Simulation summary

LAK on r²SCAN geometries run on amorphous Ga₂O₃ (a-Ga₂O₃), Ga atom (neighbours O at 1.87, 1.87, 1.88 and 1.91 Å; nearest metal Ga at 2.91 Å; 5.19 Å from the defect) at interstitial H (charge 0; as a hydroxyl; nearest metals Ga at 2.2 Å, Ga at 2.6 Å, Ga at 2.7 Å, Ga at 2.7 Å and Ga at 2.7 Å) (remark: not checked against measurements; a learned potential made the glass; the isotropic part lacks core polarization; this form is never the stable one in HSE06) finished: A_iso(⁶⁹Ga) = 43.5 MHz, ⁶⁹Ga hyperfine tensor principal component with the smallest absolute value = 41.7 MHz, ⁶⁹Ga HFC tensor principal value of intermediate magnitude = 42.2 MHz, ⁶⁹Ga hyperfine coupling A_zz (largest-magnitude principal value) = 46.6 MHz
LAK on r²SCAN geometries run on amorphous gallium zinc oxide with an atomic Ga:Zn ratio of 5:1, Ga atom (neighbours O at 1.84, 1.86 and 1.97 Å; nearest metal Zn at 3.02 Å; 1.81 Å from the defect) with the most spin in its sphere at an O vacancy (charge +1; the missing O was bonded to 2 Ga and 1 Zn; nearest metals Ga at 1.8 Å, Zn at 2.0 Å, Ga at 2.7 Å, Ga at 3.2 Å and Ga at 3.7 Å) (remark: not checked against measurements; a learned potential made the glass; the isotropic part lacks core polarization; this form is never the stable one in HSE06) finished: A_iso(⁶⁹Ga) = 2644 MHz, ⁶⁹Ga hyperfine tensor principal component with the smallest absolute value = 2573 MHz, ⁶⁹Ga HFC tensor principal value of intermediate magnitude = 2576 MHz, ⁶⁹Ga hyperfine coupling A_zz (largest-magnitude principal value) = 2785 MHz